DFT results

| formula | space group | system | method | result |
|---|---|---|---|---|
| delafossite ScAgO₂ | - | - | r²SCAN | hole effective mass (harmonic mean over directions) 0.720 mₑ |
| ordered HgS₀.₅Se₀.₅ | R3m | in the unit cell of Cd₂SSe | PET-OMAD-S (machine-learned potential) | Voigt–Reuss–Hill shear modulus 12.41 GPa; isotropic Young's modulus in the Voigt–Reuss–Hill (VRH) scheme 34.83 GPa; elastic constant C11 82.31 GPa; elastic constant C12 50.40 GPa; elastic constant C13 46.07 GPa; elastic constant C33 89.98 GPa |
| CSi2 | C2/m | -2.4% biaxial strain in the (100) plane, other dimensions held | PBE | density of states at the Fermi level 0.216 states/eV per atom; mean in-plane normal stress in the tension-positive convention -8.196 GPa |
| tetragonal WSi2 | I4/mmm | - | rev-vdW-DF2 | lowest zone-center optical phonon frequency (negative if imaginary) 251.0 cm^-1 |
| VNiF | R3m | - | PBEsol | calculated bandgap 0.00 eV |
| InGa₆AlN₈ | Cm | -3% [100] uniaxial strain | PBEsol | calculated min. direct gap 1.678 eV |
| Al₄Cr₃C₆ | R3̄m | - | PBE | net spin moment 0.37 μB/atom |
| MnFePt | Fmm2 | - | PBE | density of states within about 0.4 eV of the Fermi energy 1.159 states/eV per atom; largest atomic spin magnetic moment 2.586 μ_B |
| NbP | I4₁md | +1.5% [001] uniaxial strain | optB88-vdW | E_strain 2.393 meV/atom; axial stress under uniaxial loading (tensile positive) 2.879 GPa |
| ordered Hf₀.₅Zr₀.₅O₂ | Cmmm | - | mBJ | calculated min. direct gap 4.748 eV |
| V₂O₃ | Pnma | in the unit cell of Ti₂O₃ | PBE | net spin moment 0.69 μB/atom |
| Mo₄SSe₅Te₂ | Pm | -2.25% [010] uniaxial strain | LDA | me* 0.53 mₑ |
| Ru₂CoSn | P4₂/mmc | - | PBE | net spin moment 0.63 μB/atom |
| W₂NbGeSi₅ | I4mm | - | PBEsol | average volume per atom 13.9 A^3/atom |
| C54-TiSi₂ | - | -2.4% [010] uniaxial strain | PBE | E_strain 8.430 meV/atom; axial stress under uniaxial loading (tensile positive) -8.094 GPa |
| GaGe | P6₃/mmc | - | r²SCAN | calculated bandgap 0.00 eV |